{"formula": "KAgO2", "sg": "#12", "xc": "DFT (PBEsol)", "lowest zone-centre optic mode frequency (negative when imaginary) [cm^-1]": 100.0, "direction-averaged optical dielectric constant": 4.835, "static refractive index n(0) averaged over directions": 2.199}
{"formula": "SrZnP", "sg": "#12", "xc": "DFT (r2SCAN)", "lowest zone-centre optic mode frequency (negative when imaginary) [cm^-1]": 98.60}
{"formula": "Sb4Se3", "sg": "R-3m", "case": "+1% uniaxial strain along [1-100]", "xc": "optPBE-vdW", "lowest zone-centre optic mode frequency (negative when imaginary) [cm^-1]": 25.93}
{"formula": "2H-SiC", "sg": "P63mc", "case": "+4.5% shear strain between [11-20] and [1-100]", "xc": "DFT (PBEsol)", "lowest zone-centre optic mode frequency (negative when imaginary) [cm^-1]": 249.6, "direction-averaged optical dielectric constant": 7.171, "static refractive index n(0) averaged over directions": 2.678, "observed": "unstrained SiC (2H, P63mc): electronic permittivity = 6.84 (along c), refractive index = 2.6686 (at 500 nm)"}
{"formula": "KHf2N3", "sg": "#164", "xc": "DFT (PBEsol)", "lowest zone-centre optic mode frequency (negative when imaginary) [cm^-1]": 70.87, "direction-averaged optical dielectric constant": 7.213, "static refractive index n(0) averaged over directions": 2.686, "double refraction (n_e − n_o)": -0.639}
{"formula": "Ga2IBr", "sg": "C2/m", "xc": "PET-OMat-S+D3(BJ) (machine-learned potential)", "lowest zone-centre optic mode frequency (negative when imaginary) [cm^-1]": 15.75}
{"formula": "rock-salt TaC", "sg": "Fm-3m", "case": "-1% biaxial strain in the (110) plane", "xc": "DFT (PBEsol)", "lowest zone-centre optic mode frequency (negative when imaginary) [cm^-1]": 564.2}
{"formula": "BaLuO6I", "sg": "#149", "case": "under biaxial strain of +3% in the (0001) plane, other dimensions fixed", "xc": "MACE-MPA-0 (machine-learned potential)", "lowest zone-centre optic mode frequency (negative when imaginary) [cm^-1]": 71.54}
{"formula": "SrMgCu2As2", "sg": "#164", "xc": "PET-OMat-S (machine-learned potential)", "lowest zone-centre optic mode frequency (negative when imaginary) [cm^-1]": 64.94}
{"formula": "TaW3", "sg": "#71", "case": "under biaxial strain of +2% in the (001) plane, other dimensions fixed", "xc": "EAM (force field)", "lowest zone-centre optic mode frequency (negative when imaginary) [cm^-1]": 115.3}
{"formula": "Sr2CN2F2", "sg": "#164", "case": "uniaxial strain ε = +1% along [1-100]", "xc": "HISS", "lowest zone-centre optic mode frequency (negative when imaginary) [cm^-1]": 73.92}
{"formula": "δ1-MoN", "xc": "DFT (PBEsol)", "lowest zone-centre optic mode frequency (negative when imaginary) [cm^-1]": 507.2}
{"formula": "Hf3P4", "sg": "R-3m", "xc": "DFT (r2SCAN)", "lowest zone-centre optic mode frequency (negative when imaginary) [cm^-1]": -32.67}
{"formula": "Mg2AsPS6", "sg": "#146", "xc": "HSE06+D3(BJ)", "lowest zone-centre optic mode frequency (negative when imaginary) [cm^-1]": 97.06}
{"formula": "BeZn3S3Se", "sg": "#160", "xc": "DFT (PBEsol)", "lowest zone-centre optic mode frequency (negative when imaginary) [cm^-1]": 49.05, "direction-averaged optical dielectric constant": 6.193, "static refractive index n(0) averaged over directions": 2.489, "double refraction (n_e − n_o)": 0.021}
{"formula": "B2 CoSi", "case": "under biaxial strain of -1.5% in the (001) plane", "xc": "DFT (PBEsol)", "lowest zone-centre optic mode frequency (negative when imaginary) [cm^-1]": 267.7}
{"formula": "PbSi3CGe3", "sg": "Amm2", "xc": "DFT (r2SCAN)", "lowest zone-centre optic mode frequency (negative when imaginary) [cm^-1]": 52.37}
{"formula": "CaInVF6", "sg": "#149", "case": "uniaxial strain ε = -2.25% along [0001]", "xc": "hybrid DFT (HSE06)", "lowest zone-centre optic mode frequency (negative when imaginary) [cm^-1]": 53.18}
{"formula": "Ni2Ga2Si", "sg": "#164", "xc": "hybrid DFT (HSE06)", "lowest zone-centre optic mode frequency (negative when imaginary) [cm^-1]": 145.9}
{"formula": "LaAgAs", "sg": "#187", "xc": "DFT (PBEsol)", "lowest zone-centre optic mode frequency (negative when imaginary) [cm^-1]": 58.72}
{"formula": "Ta2WB6", "sg": "#166", "xc": "hybrid DFT (HSE06)", "lowest zone-centre optic mode frequency (negative when imaginary) [cm^-1]": 98.66}
{"formula": "MgYIr2Ga2", "sg": "P-3m1", "case": "+1% biaxial strain in the (0001) plane", "xc": "DFT (r2SCAN)", "lowest zone-centre optic mode frequency (negative when imaginary) [cm^-1]": 72.53}
{"formula": "Rb2AuH", "sg": "R-3m", "xc": "DFT (PBEsol)", "lowest zone-centre optic mode frequency (negative when imaginary) [cm^-1]": 54.65, "direction-averaged optical dielectric constant": 3.926, "static refractive index n(0) averaged over directions": 1.981, "double refraction (n_e − n_o)": -0.088}
{"formula": "H", "sg": "#205", "xc": "vdW-DF", "lowest zone-centre optic mode frequency (negative when imaginary) [cm^-1]": -98.40}
{"formula": "ordered In0.5Ga0.5As0.25P0.5Sb0.25", "sg": "#3", "case": "under biaxial strain of +2% in the (100) plane, other dimensions fixed", "xc": "DFT (PBEsol)", "lowest zone-centre optic mode frequency (negative when imaginary) [cm^-1]": 55.14}
{"formula": "ordered Mg0.5Cd0.5SiP2", "sg": "#82", "case": "under biaxial strain of -2.4% in the (001) plane", "xc": "hybrid DFT (HSE06)", "lowest zone-centre optic mode frequency (negative when imaginary) [cm^-1]": 89.55}
{"formula": "ordered Mg0.25Zn0.75O", "sg": "#38", "xc": "DFT (PBEsol)", "lowest zone-centre optic mode frequency (negative when imaginary) [cm^-1]": 57.40, "isotropic average of the lattice thermal conductivity tensor at room temperature [W m⁻¹ K⁻¹]": 19.84, "κ_l,avg (300 K, no isotope scattering) [W m⁻¹ K⁻¹]": 20.87}
{"formula": "ordered Ba0.5Ca0.5Sr2InO", "sg": "#139", "xc": "hybrid DFT (HSE06)", "lowest zone-centre optic mode frequency (negative when imaginary) [cm^-1]": 22.01}
{"formula": "CdIn4P4Se", "sg": "#160", "case": "[1-100]–[11-20] shear strain: +1.2%", "xc": "DFT (PBEsol)", "lowest zone-centre optic mode frequency (negative when imaginary) [cm^-1]": 31.46}
{"formula": "C15 NbCr2", "sg": "Fd-3m", "case": "+0.8% uniaxial strain along [001]", "xc": "PET-OMat-S (machine-learned potential)", "lowest zone-centre optic mode frequency (negative when imaginary) [cm^-1]": 187.2}
{"formula": "Ge2N2O", "sg": "#36", "case": "uniaxial strain ε = -2% along [010]", "xc": "DFT (PBEsol)", "lowest zone-centre optic mode frequency (negative when imaginary) [cm^-1]": 135.4, "direction-averaged optical dielectric constant": 4.181, "static refractive index n(0) averaged over directions": 2.045, "observed": "Ge2N2O (phase not stated): refractive index = 1.8 (film, GeO2 layer nitrided by long ammonia anneal)"}
{"formula": "YAgO2", "sg": "P2/m", "xc": "DFT (PBEsol)", "lowest zone-centre optic mode frequency (negative when imaginary) [cm^-1]": -105.8, "direction-averaged optical dielectric constant": 5.308, "static refractive index n(0) averaged over directions": 2.304}